Calculated properties

C2H3N (space group Cmc21), at 3 GPa / rVV10 / calculated bandgap energy 5.66 eV
rhombohedral BiVF$_6$ (space group R$\bar{3}$, No. 148) / r²SCAN (remark: doubtful: it relaxed to a cell whose proportions differ from the given one's by over 8%) / magnetic moment 0.25 μB per atom
rhombohedral CoNiGeSi$_3$ (space group R3m, No. 160) / HSE / bulk modulus 172 GPa
orthorhombic Y$_2$TaAs$_3$O (space group Immm, No. 71) / LAK / density of states N(E) averaged over approximately E$_F$ ± 0.2 eV 0.087 states/eV per atom